## CScSeY(11-20) slab in R3m, 5.4 Å film
r2SCAN results
theoretical smallest direct gap: 0.873 eV

## SnGe2Si2 in C2/m, (001) surface, 11.0 Å film, hydrogen-capped
HSE03 results
electron affinity: 3.52 eV

## Cd7S2Se6Zn in Pm
HSE06 results
theoretical widest gap near the Fermi level: 1.639 eV
theoretical gap between filled and empty levels: 1.639 eV

## Mn2GeO4, (010) film, about 14 Å thick, with Co for the outermost Mn
HISS results
magnetic moment: 1.24 μB/atom

## stannite-type CdCu2SiTe4, vanadium atom occupying a Cd lattice site, 1 in 4
r2SCAN results
remark: doubtful: the run may have ended in a false, metastable or unconverged electronic or spin state
theoretical widest gap near the Fermi level: 0.250 eV
theoretical gap between filled and empty levels: 0.000 eV

## CaZn3Ga in I4mm, Pb substituting for Ga, 1 in 5
r2SCAN results
lattice constant a: 4.220 Å
lattice constant c: 10.79 Å
mean distance from the doped site to its 5 nearest neighbours: 2.759 Å
change in volume per atom: 3.045 %

## InGa3TeSe3 in P1, neutral Ga vacancy (site 5 of 6), 32-atom cell, from the pure elements
optB88-vdW results
remark: doubtful: it includes the strain energy of another functional's geometry
formation energy: 2.21 eV

## Ru5Si3 in Pbam, Bi_Ru center (next to 8 Ru and 6 Si), 1 in 20
r2SCAN results
density of states within about 0.4 eV of the Fermi level: 0.556 states/eV per atom

## LaN4NbSr2 in Pmn2_1, Va_N^{0} center (site 1 of 3), 32-atom cell, from the pure elements
HSE06 results
formation energy: 3.25 eV

## BaF6RbRh in F-43m, Ca_Rb center, 1 in 4
r2SCAN+D3(BJ)-ATM results
net spin moment of the cell: 1 μB
largest spin moment on one atom: 0.197 μB

## BaPSb2 in C2/m, Sb_P^{0} center, 32-atom cell
vdW-DF2 results
theoretical gap between filled and empty levels: 0.029 eV

## Hf3N4 in C2/m
HSE06 results
theoretical widest gap near the Fermi level: 1.892 eV
theoretical gap between filled and empty levels: 1.892 eV
expt.: Hf3N4 (cubic Th3P4 type, I-43d): band gap 1.8 eV (nearly direct; spectroscopy combined with theory, soft X-ray spectroscopy)

## La2W2O9 in P-1, Hf substituting for W (5-fold site), 1 in 4
PBEsol results
remark: doubtful: the cell isn't fully relaxed
theoretical widest gap near the Fermi level: 2.802 eV
theoretical gap between filled and empty levels: 0.064 eV

## BrI3Nb in C2/m
HSE06+D3 results
density: 5.130 g/cm³
mean distance to the nearest neighbour: 2.677 Å
lattice constant a: 13.35 Å
lattice constant b: 7.528 Å
lattice constant c: 9.444 Å
β of the conventional cell: 131.0 °

## Ni6SbTe2 in I4mm
BEEF-vdW results
remark: doubtful: it includes the strain energy of another functional's geometry
formation energy: -0.15 eV/atom

## AlCoTi in Cmcm, Va_Al^{0} center, 36-atom cell, from the pure elements
r2SCAN+rVV10 results
formation energy: 3.25 eV

## Sc2In2GaN5 in C2/m, (110) surface, 12.1 Å film
r2SCAN results
ionization potential: 4.33 eV

## half-Heusler GePtTi
r2SCAN results
shear modulus (Hill average): 67.38 GPa
Young's modulus (Hill average): 178.2 GPa
elastic constant C11: 226.8 GPa
elastic constant C12: 137.4 GPa
elastic constant C44: 88.72 GPa
Poisson's ratio (Hill average): 0.322

## Ir5Rh in Amm2, Pd_Rh center, 1 in 6
r2SCAN results
substitution energy: 0.49 eV

## GaIn3Te4 in R-3m
HSE06 results
density of states within about 0.2 eV of the Fermi level: 0.341 states/eV per atom

## AuCaIn4IrSr in P1
HSE06 results
formation energy: -0.54 eV/atom

## BaCuFS, (100)-oriented film, about 8 Å thick, with Cl for the outermost F
r2SCAN results
ionization potential: 4.56 eV

## PdPt2Se6 in P-31m
r2SCAN results
remark: doubtful: it includes the strain energy of another functional's geometry
formation energy: -0.40 eV/atom

## CeGe2Rh2(100) slab in I4/mmm, 8.2 Å film
LDA+SOC results
magnetic moment: 0.06 μB/atom